compound; space group; theory; average volume per atom [Å³/atom]
RuIr₂Zn₉; P6₃/mmc, No. 194; r²SCAN; 13.5
AuTh₂Nb₃O₁₂; C2/c, No. 15; r²SCAN; 13.8